First-principles data

Compound & Space group & Case & Theory & Remark & Result \\
\hline
one excess W atom in hydrogenated a-SiN at 20 at.% H & - & charge +4, Fermi level at mid-gap, mean over cells' lowest sites & PBEsol on r2SCAN geometries & not checked against measurements; the glass is a bond-switching model; the guest binds to a flaw of the glass in some cells & formation energy in the W-rich limit (bulk W reference) 8.29 eV; E_sol (ref. free W atom) -0.86 eV \\
2H-molybdenum disulfide & P6₃/mmc & C at the S position complexed with Re at the Mo position, 2H polytype, at the measured lattice, charge -1, Cs symmetry, local vibrational mode: the 3rd highest of 3 & DFT-HSE06 & - & harmonic frequency 597 cm⁻¹ \\
w-aluminum nitride & - & B at the Al position complexed with Be at the Al position, charge -1, atom: Be with 4 N at 1.79 to 1.98 Å, part of the defect & r2SCAN ΔSCF & such values missed their lab check, which had only other elements; functionals differ on Be's initial-state shifts & initial-state term of ΔEB(Be 1s) (reference: Be on the Al site, defect charge -1) 0.15 eV; core-hole screening contribution to the Be 1s binding-energy shift with respect to substitutional Be_Al with charge -1 0.00 eV \\
OH-terminated m-ZrO₂(1̄11) (4.5 bridging OH nm⁻²) & - & O atom (bonded to H and S; donating an H bond to O) of intact adsorbed MeSO3H, coverage 0.75 per nm² & HSE06 ΔSCF on r2SCAN+rVV10 geometries & its lab check passed, but had no case like this; at best metastable, as a reacted form is lower; a bond of the surface opens & O 1s core ionization energy (relative to the vacuum level of the surface with no adsorbate, calibrated using one experimental peak) 537.88 eV; O 1s core-level shift with respect to the substrate line 3.24 eV \\
oxygen vacancy near the a-La₂O₃/a-SiO₂ interface & - & 0.1 Å into the amorphous SiO2 from interface 2, at a site bonded to 2 La + 1 Si & TASK & one site in one model; a metastable level in HSE06; not converged with the cell's size; the same calculation in HSE06 missed its lab check & Fermi level above the amorphous La₂O₃ VBM at which charge states +1 and 0 have equal formation energy 2.29 eV \\
lone lead atom on a free-standing one-layer 1T-HfSe₂ membrane with two Se vacancies, one in each face and as near each other as possible & - & - & HSE06+rVV10 on r2SCAN+rVV10 geometries & not checked against measurements; may not be converged; the empty opening is metastable; leaving the opening costs more & barrier to cross the sheet from its landing position 0.16 eV \\
amorphous In-Ga-Zn oxide (In:Ga:Zn = 3:2:1) & - & O atom (bonded to 3 In and 1 Zn; 2.86 Å from the defect) at an O vacancy holding one H (charge +1; as H on metal; the missing O was bonded to 2 In, 1 Ga and 1 Zn; nearest metals In at 2.0 Å, In at 2.1 Å, Ga at 2.7 Å, Zn at 2.9 Å and Zn at 3.0 Å) & LAK on r2SCAN geometries & such values missed their lab check; a learned potential made the glass; the sign means little, as η is near 1 & NQCC C_Q for ¹⁷O 2.78 MHz \\
Nd/Al co-doped SrTiO₃ perovskite (3 Nd replacing Sr and 3 Al replacing Ti per 8 f.u.) & - & one quasi-random cell, stress-free, space group P1, pseudocubic axes a ≤ b ≤ c, single domain at 0 K and fixed strain & DFT-PBEsol & the same calculation in r2SCAN+rVV10 missed its lab check; the cell is polar, so this may be a frozen ferroelectric's response; omits the quantum motion that keeps real SrTiO3 non-polar & smallest principal static dielectric constant εs,min 45.8; middle eigenvalue of ε_static 120; max. principal static k-value 152 \\
inward diffusion of O at the Si/Ti-terminated Ti5Si3(0001) surface & - & the most weakly bound atom of an adsorbed layer of 10.4 O atoms/nm² (5 per cell), with the others left on the surface, from its most stable site on the surface to that up to 2.15 Å deep & r2SCAN+rVV10 + harmonic transition-state theory on rescaled rev-vdW-DF2 geometries and vibrations & not checked against measurements; the slab may have a lower magnetic state; metastable, as a structure with one of the layer's atoms under the surface lies lower; the saddle leads to a state with another adatom moved & log10 of the rate coefficient in 1/s at 200 °C 5.0; log10 of the rate coefficient in 1/s at 300 °C 6.4; log10 of the rate coefficient in 1/s at 400 °C 7.4 \\
GaSb & F-43m & in tension along [111], other stresses relaxed & RPBE & - & tensile stress (true) at 1% extension 0.79 GPa; tensile stress (true) at 2.5% extension 1.95 GPa; tensile stress (true) at 5% extension 3.67 GPa; tensile stress (true) at 7.5% extension 5.10 GPa; tensile stress (true) at 10% extension 6.21 GPa; tensile stress (true) at 12.5% extension 6.96 GPa \\
OH/NH-terminated β-Si₃N₄(0001) (6.0 and 6.0 nm⁻², respectively) & - & reaction O-H* + InMe3 → O-InMe2* + CH4 (first ligand exchange), 1.50 nm² cell & transition-state theory on HSE06-D3(BJ)//r2SCAN+rVV10 with a ωB97M-V cluster correction & r2SCAN+rVV10 missed its lab check on barriers & log10 of the rate constant (s⁻¹) for reaction from the adsorbed state at 300 °C 7.5; log10 of the rate constant (s⁻¹) for reaction from the adsorbed state at 400 °C 8.4 \\
Ru (ruthenium) & P6₃/mmc & Co impurity on the (0001) surface, unreconstructed, with the B step (close-packed, with a triangular microfacet), on the vicinal (01-19) surface with terraces 10.5 Å wide on average, between A and B steps in turn, one Co per 8.1 Å of step, with Co in place of a top-layer Ru atom in the terrace's middle & DFT-PBEsol & - & z − z(unrelaxed terrace) -0.14 Å; minimum Co-Ru distance 2.50 Å \\
reaction HCOOH* → HCO* + OH* on Ir(111) precovered with 1.9 acac per nm² & - & 1.61 nm² cell, acac: acetylacetonate & harmonic transition-state theory on r2SCAN+rVV10//rev-vdW-DF2 & the same calculation in rev-vdW-DF2 missed its lab check on clean surfaces' barriers; any barrier to entering the layer is left out & decadic logarithm of the reactive sticking coefficient at 300 °C in the absence of blocking by the layer 0.0 \\
SiH₃CH₃(a) → SiH₂CH₃(a) + H(a) on Si-terminated NbSi₂(101̄2) predosed to a coverage of 5.2 I atoms/nm² & - & 1.53 nm² cell & optB88-vdW//rev-vdW-DF2 & not checked against measurements; the surface itself rearranges; an adsorbed state may be short-lived; the layer rearranges into a higher form than its reference, and a lower one may exist & reaction energy for separately adsorbed reactants and products -0.28 eV \\
amorphous indium zinc oxide with an atomic In:Zn ratio of 2:1 & - & O atom (bonded to 3 In and 2 Zn; to 2 In and 2 Zn without the defect; 3.44 Å from the defect) at interstitial H (charge -1; as a hydroxyl; nearest metals Zn at 2.5 Å, Zn at 2.6 Å, In at 2.7 Å, In at 2.8 Å and In at 2.9 Å) & DFT-r2SCAN & such values missed their lab check; a learned potential made the glass; metals trap two of the electrons, and in HSE06 such forms are almost never as stable as charge +1; includes a lasting rearrangement of the glass & NQCC C_Q for ¹⁷O -2.04 MHz; asymmetry parameter η of the electric field gradient tensor 0.46 \\
HfO2 & Pca21 & C on O's site next to interstitial H, charge 0, spin 1/2, on the O site with 3 Hf at a mean 2.10 Å, about C1 symmetry & PBEsol on HSE06 geometries & this charge is never the stable one; the electron may be partly the host's own & spin population summed over all C atoms 0.60 electrons; spin population summed over all H atoms 0.05 electrons; spin population summed over all Hf atoms 0.12 electrons; spin population summed over all O atoms 0.23 electrons \\